Crystal, Space group, System, Method, Remark, Lowest stable charge [e]
InAlP2, P-4m2, Zr dopant on an In site, HSE06 hybrid DFT, a lower state may be missing; a charge may not be stable; a further charge may be stable; this method missed its lab check, -1
MgZnSe2, P-4m2, "Ti interstitial, alloy with ordered site occupancies", r2SCAN+rVV10 with HSE06 band edges, a lower state may be missing; a further charge may be stable, 0.00